crystal & symmetry & system & theory & remark & result \\
\hline
monoclinic HfO2 & P21/c & N on O's site next to interstitial Cu, charge +1, spin 1/2, on the O site with 3 Hf at a mean 2.08 Å, about C1 symmetry, nucleus: O with 1 Cu at 1.94 Å and 3 Hf at 2.13 to 2.19 Å, 1.94 Å from the atom with the most spin & DFT-HSE06 & - & integrated p spin density inside the atomic PAW sphere 0.052 electrons \\
hydrogen-terminated germanium (111) with one Ge-H bond per top-layer atom & - & etch step (*Ge)GeHCl2 + HCl(g) → *GeH + GeHCl3(g) (HCl breaking the last Ge-Ge back bond), 1.25 nm² cell & r²SCAN+rVV10 & - & Ge-Cl distance at the transition state (a bond that the reaction forms) 2.74 Å; Ge-H distance at the transition state (a bond that the reaction forms) 1.80 Å; scissile Cl–H bond length in the transition structure 1.87 Å; TS bond distance of the Ge–Ge bond cleaved in the reaction 2.83 Å; lower limit on the imaginary-mode frequency ν_i at the saddle point 647 1/cm \\
amorphous ZrF4 & - & reaction Zr* + 4 F* + HNMe2(g) → Zr vacancy + ZrF3(NMe2)(g) + HF(g) at a top Zr atom (originally bonded to 6 F), 1.39 nm² cell & HSE06-D3(BJ)//r²SCAN+rVV10 & r2SCAN+rVV10 missed its lab check on which materials etch; one site of one small amorphous model & overall reaction energy, normalised to the number of atoms removed 3.80 eV \\
amorphous In-Ga-Zn oxide (In:Ga:Zn = 4:2:3) & - & In atom (with a share of the trapped electrons; neighbours O at 2.12, 2.15 and 2.26 Å; nearest metal Zn at 2.80 Å; 1.91 Å from the defect) at an O vacancy (charge 0; the missing O was bonded to 2 In and 2 Zn; nearest metals Zn at 1.8 Å, In at 1.9 Å, Zn at 2.1 Å, In at 2.4 Å and Ga at 3.4 Å) & r²SCAN ΔSCF & not checked against measurements; a learned potential made the glass & In 3d BE shift vs. mean In BE of the defect-free film -0.33 eV \\
silicon–carbon bond scission by the NH2O⁻ ion in water for SiC or SiCO modeled as the cluster SiF3-CH2SiH3 & - & 3 further explicit waters, etchant at 1 mol/L, associative path & ωB97M-V/SMD//B3LYP-D4 & this method missed its lab check & electronic energy ΔE of the prereaction complex referenced to the free reactants -21.5 kJ/mol; electronic energy change from the separated reactants to the first intermediate (adduct) -119.9 kJ/mol; relative electronic energy of TS2 (Si–O bond forming, separated reactants = 0) -87.9 kJ/mol; electronic energy ΔE of intermediate 2 (adduct) referenced to the free reactants -99.4 kJ/mol; E_rel of TS3 (3 H transfers, electronic energy, zero at isolated reactants) -46.1 kJ/mol; ΔE_elec of the adduct intermediate Int3 vs. separated reactants -96.0 kJ/mol \\
ZnO (P63mc) with Br on 1.39% of the O sites (5.9×10²⁰ cm⁻³) & - & periodic array of neutral dopants, at the undoped r2SCAN lattice, no spin-orbit coupling & TASK on r²SCAN geometries & not checked against measurements & E_F − E_C 0.789 eV \\
GaAs & F-43m, cubic & Si_As substitutional defect in the As core of a 60° full dislocation, Burgers vector 1/2⟨110⟩, line along ⟨110⟩, glide plane (111), core structure: glide set, with a 5/7 ring and a single period, one defect per 16.0 Å of line & HSE06 on r²SCAN geometries & not checked against measurements & stable q (core site, E_F − E_V = E_g/2) 1 e; lowest-formation-energy charge state in the bulk crystal, E_F at midgap -1 e \\
zincblende AlN containing substitutional Ca (2.08 at.%, cation basis) and O (2.08 at.%, anion basis) & - & stress-free, one quasi-random Al47CaN47O cell & DFT (LDA) & not checked against measurements & E − E_wz 50.6 meV per formula unit \\
NbC & Fm-3m, cubic & Ir at the Nb position & DFT-r2SCAN & - & QTAIM atomic charge q(Ir) 0.57 e; local magnetic moment on Ir 0 μB; V_rel -1.8 Å3; shortest iridium-carbon distance 2.23 Å \\
orthorhombic antipolar ZrO2 (space group No. 61, Pbca) containing barium on 6.25% of its cation sites and charge-balancing oxygen vacancies on 3.12% of its O sites & - & clamped to the polar phase's (111) plane at -2% biaxial strain, in its own lowest orientation, one quasi-random Zr30Ba2O62 cell & DFT-r2SCAN & not checked against measurements & short lattice constant of the pseudocubic cell 5.018 Å; intermediate-length cell edge in the pseudocubic setting 5.141 Å; maximum pseudocubic lattice parameter 5.291 Å \\
solid Fe(C5H4F)2 (C5H4F has SMILES Fc1cc[cH-]c1) & - & molecular crystal, space group P21/c, 4 formula units per primitive cell & rev-vdW-DF2 & this method missed its lab check on differences between like compounds; probably too high, as the crystal has no thermal expansion or disorder & entropy of sublimation at 298 K and 1 bar 203 J/(mol K) \\
amorphous oxide with a metal composition of In:Ga:Zn = 4:1:1 & - & O atom (bonded to 3 In and 1 Zn; 2.69 Å from the defect) at interstitial H (charge -1; as H on metal; nearest metals Zn at 1.6 Å, In at 1.9 Å, Ga at 2.8 Å, In at 2.9 Å and Ga at 3.0 Å) & HSE06 on r²SCAN geometries & such values missed their lab check; a learned potential made the glass; usually not the lowest form at this charge; includes a lasting rearrangement of the glass & ¹⁷O C_Q 3.80 MHz \\
bixbyite In2O3 & Ia-3 & interstitial Si, charge +4, no free-carrier scattering, 1e20 defects/cm³ & HSE06 (partly with r²SCAN force constants) + T-matrix and Boltzmann transport & the same calculation in r2SCAN missed its lab check on dopants that give free carriers; the defect's scattering is probably a little low & reduction in lattice thermal conductivity at 300 K 36 %; increase in thermal resistivity at 300 K 45 m K/kW \\
WSi2 & I4/mmm, tetragonal & Ga at an interstitial site & PBEsol on r²SCAN geometries & not checked against measurements; may not be converged with the cell's size; a lower, disordered structure isn't counted; it pushes an atom of Si off its site & heat of solution of Ga from bulk gallium 6.35 eV \\
homogeneous gas-phase protolytic reaction between WCl3I3 and HI producing WCl2I4 and HCl & - & - & ωB97X-D3(BJ) & - & d(W–I) of the new bond in the first product 2.60 Å; Mayer's bond order for the new tungsten-iodine bond in the first-listed product 1.25; partial atomic charge (Hirshfeld) on W in product 1 0.37 e; H–Cl internuclear separation for the new bond in the second-listed product 1.28 Å; Mayer bond index for the H-Cl bond formed in the second product 0.99 \\
alpha-quartz SiO2 & - & As-Ga pair (As_{Si}–Ga_{Si}), charge -1, spin 1/2, about C1 symmetry, nucleus: O with 1 Si at 1.62 Å and 1 As at 1.75 Å, 1.75 Å from the atom with the most spin & PBEsol on HSE06 geometries & this charge is never the stable one & isotropic hyperfine parameter a for ¹⁷O -43.3 MHz; uniaxial hyperfine constant b of the oxygen-17 nucleus (A∥ = a + 2b) -7.38 MHz; nuclear quadrupole coupling constant of ¹⁷O -7.27 MHz; atomic spin population (Voronoi partitioning) 0.044 electrons \\